* Pd<sub>6</sub>ScV [P4/mmm, #123]: r2SCAN plasma frequency 3.11 eV, RMS Fermi velocity 3.31 ×10⁵ m/s, ρλ 19.2 ×10⁻¹⁶ Ω m², plasma frequency along the direction where it is lowest 2.05 eV, largest intraband plasma frequency 3.52 eV, ρλ product along the best axis 14.9 ×10⁻¹⁶ Ω m²
* CrV(PO4)2F2 [P-1]: r2SCAN+U electron density-of-states effective mass 3.1 m_0, effective density of states at the conduction band edge at 300 K 1.4e+20 cm^-3, energy separation to the next conduction band of the same spin 0.02 eV, energy offset to the CBM of the other spin channel 0.15 eV, hole effective mass 2.0 m_0, valence-band density-of-states effective mass 2.1 m_0
* HfPd<sub>9</sub>Sb<sub>2</sub> [P4/mmm, #123]: r2SCAN Im ε<sub>inter</sub> at ħω = 3 eV 15, Im ε<sub>inter</sub> at ħω = 5 eV 7.6
* K3Gd(PO4)2 [P21/m]: r2SCAN hole effective mass at 3° from the a axis 7.5 m_0, hole effective mass along the b axis 10 m_0, hole effective mass at 3° from the normal to the ab plane 20 m_0
* BaGe<sub>6</sub> [Cmcm, #63]: r2SCAN average interband ε₂ between 800 and 2500 nm 11
* AlPt<sub>2</sub>Y<sub>2</sub> [Immm, #71]: r2SCAN DOS at E<sub>F</sub> with SOC 0.61 per eV per atom, E<sub>coh</sub> with spin-orbit coupling 5.62 eV atom⁻¹
* K<sub>3</sub>LiPa<sub>2</sub>S<sub>6</sub> [C2/m, #12]: r2SCAN+rVV10 electron density-of-states effective mass 7.5 m_0, effective density of states at the conduction band edge at 300 K 5.1e+20 cm^-3, energy separation to the next conduction band of the same spin 0.01 eV, valence-band density-of-states effective mass 29 m_0, effective valence band density of states (300 K) 3.9e+21 cm^-3, energy separation to the next valence band of the same spin 2.40 eV
* Zr5Sb3Se [P63/mcm]: r2SCAN average atomic basin volume of zirconium from Bader analysis 16.4 Å^3, average atomic basin volume of antimony from Bader analysis 30.0 Å^3, average atomic basin volume of selenium from Bader analysis 21.8 Å^3